DFT results

Calculations on LaNiON (space group Pmmm, orthorhombic) with LDA (remark: doubtful: it includes the strain energy of another functional's geometry) yield an energy of mixing from LaNiO2 and LaNiN2 in the P4/mmm structure of -43.40 meV/atom.
Calculations on La2Ni2ON3 (space group Fmmm, orthorhombic) with GAM (remark: doubtful: it includes the strain energy of another functional's geometry) yield an energy of mixing from LaNiO2 and LaNiN2 in the P4/mmm structure of -22.16 meV/atom.